Calculated properties

Crystal & Space group & Case & Method & Remark & Result \\
\hline
(101) surface of α-cristobalite SiO$_{2}$ with 4.9 Q³ silanols/nm² & - & band of the skeletal bend at CH bonded to two C and Hf (the 2nd highest in wavenumber of 3 such; 2 modes per cell) at the reacting site after the step O-H* + Hf(MeCp)2Me(OMe) → O-Hf(MeCp)2Me* + MeOH, A$_{cell}$ = 1.6 nm² & PBEsol & such values missed their lab check in r2SCAN+rVV10; the product may have lower forms & mean harmonic wavenumber weighted by IR intensity 608 cm⁻¹ \\
H–Si(100)(2×1) with one Si–H bond per dimer atom & - & band of the Si-H stretch of SiH bonded to three Si (3 modes per cell) at the reacting site after the step Si-H* + Hf(OMe)4 → Si-Hf(OMe)3* + MeOH, A$_{cell}$ = 1.2 nm² & r²SCAN+rVV10 & the product may have lower forms & mean harmonic wavenumber weighted by IR intensity 2133 cm⁻¹; anharmonic frequency (Morse estimate) 2052 cm⁻¹; harmonic vibrational frequency upon H-to-D isotopic substitution 1534 cm⁻¹ \\
β-Si3N4(0001) with 6.0 NH2 and 6.0 NH per nm² & - & band of the twist of NH2 bonded to Hf and Si (mixed with the rock of NH2 bonded to Hf and Si; Si-N stretch of NH2 bonded to Si; the 2nd highest in wavenumber of 3 such; one mode per cell) at the reacting site after the step N-H* + HfBr4 → N-HfBr3* + HBr, 1.5 nm² cell & rev-vdW-DF2 & such values missed their lab check in r2SCAN+rVV10; the product may have lower forms & ν̃_harm 847 cm⁻¹ \\
wurtzite GaN & P6$_{3}$mc & complex formed by a phosphorus-for-nitrogen substitution and the fluorine interstitial, charge -1, Cs symmetry, local vibrational mode: the 2nd highest of 9, mostly of atoms other than the defect's F & r2SCAN & the structure may be metastable in r2SCAN & ν$_{harm}$ 801 cm⁻¹ \\
clean Mo(110) & - & band of the bend of CH bonded to two C and O (the higher in wavenumber of 2 such; one mode per cell) at the reacting site after the step AlMe2(OiPr) → AlMe(OiPr)* + Me*, A$_{cell}$ = 1.1 nm² & r²SCAN+rVV10 & such values missed their lab check in r2SCAN+rVV10; the product may have lower forms & ν̃_harm 1346 cm⁻¹ \\
amorphous InGaZnO$_{4}$ with a surface OH density of 6.9 nm⁻² & - & band of the bend of OH bonded to Ga and Ti (the higher in wavenumber of 2 such; one mode per cell) at the reacting site after the step O-H* + TiCl4 → O-TiCl3* + HCl, A$_{cell}$ = 1.2 nm² & r²SCAN+rVV10 & such values missed their lab check in r2SCAN+rVV10; one small patch, and a learned potential made the glass; the product may have lower forms & ν̃_harm 890 cm⁻¹; harmonic vibrational frequency upon H-to-D isotopic substitution 691 cm⁻¹ \\
bare Ru(0001) & - & band of the symmetric Ru-O stretch of O bonded to C and two Ru (mixed with the skeletal bend at Ru bonded to O and 9 Ru; one mode per cell) at the reacting site after the step OMe* → H2C=O* + H* (earlier: OMe is adsorbed alone), 1.0 nm² cell & PBEsol & such values missed their lab check in r2SCAN+rVV10; the product may have lower forms & ν̃_harm 431 cm⁻¹ \\
hydroxylated (001) surface of monoclinic HfO$_{2}$ with 7.6 bridging OH groups per nm² & - & band of the bend of OH bonded to two Hf (the highest in wavenumber of 4 such; 2 modes per cell) at the reacting site after the step O-H* + O-HfCl3* → (O)2HfCl2* + HCl (earlier: HfCl4 binds at O-H and loses Cl as HCl; one surface proton had also moved), A$_{cell}$ = 1.1 nm² & r²SCAN+rVV10 & such values missed their lab check in r2SCAN+rVV10; the product may have lower forms & mean harmonic wavenumber weighted by IR intensity 1152 cm⁻¹; harmonic vibrational frequency upon H-to-D isotopic substitution 833 cm⁻¹ \\
hexagonal La$_{2}$O$_{3}$ & P$\bar{3}$m1 & complex formed by an aluminum-for-lanthanum substitution and a hafnium-for-lanthanum substitution, charge +1, C1 but nearly Cs symmetry, local vibrational mode: the 3rd highest of 5 & PBEsol at r²SCAN's lattice & its lab check passed, but had no case like this & ν$_{harm}$ 608 cm⁻¹ \\